DFT results

| crystal | system | functional | remark | result |
|---|---|---|---|---|
| sinoite (disilicon dinitride oxide) | O_{N}-V_{Si}, charge -2, spin 1/2, about C1 symmetry, nucleus: Si with 3 N at 1.64 to 1.77 Å and 1 O at 1.65 Å, 3.08 Å from the atom with the most spin | r2SCAN on HSE06 geometries | the isotropic part lacks core polarization | isotropic ²⁹Si hyperfine coupling a 11.8 MHz; axial ²⁹Si hyperfine coupling b (A∥ = a + 2b) 0.57 MHz |
| clean W(110) surface | N atom (bonded to 3 Si, and to W of the surface) of intact adsorbed trisilylamine, adsorbate coverage of 0.88 per nm² | r2SCAN ΔSCF on r2SCAN+rVV10 geometries | not checked against measurements; partly dissociated, with a bond stretched by over 18%; at best metastable, as a reacted form is lower | core-level N 1s binding-energy shift (relative to N bonded to 3 Si in gaseous SiH3(NSi2H6), after adding the adsorbate-free surface's work function) -1.56 eV; initial-state part of the N 1s shift (relative to N bonded to 3 Si in gaseous SiH3(NSi2H6), after adding the adsorbate-free surface's work function) 1.40 eV; final-state (screening) part of the N 1s shift (relative to N bonded to 3 Si in gaseous SiH3(NSi2H6), after adding the adsorbate-free surface's work function) -2.96 eV |
| single P_Ru defect on a site 2.3 Å under the stepped (101̄5) surface of Ru | - | r2SCAN+rVV10 on rescaled rev-vdW-DF2 geometries | the same calculation in rev-vdW-DF2 missed its lab check on pure metals | substitution energy (P taken from gaseous PH3 minus 3/2 H2, Ru returned to solid Ru) -0.32 eV; segregation energy (from the like site 3.9 Å deep, negative if this site is favored) -0.68 eV |
| initially clean Ag(111) after adsorption of 10.4 I atoms per nm² | removal of one surface atom as Ag(g), cell area 0.86 nm² | rev-vdW-DF2//r2SCAN+rVV10 | not checked against measurements; a rebuilt layer, which a real surface needn't reach; an upper bound | removal energy (at the easiest site found, with any ligands taken from the surface) 2.78 eV |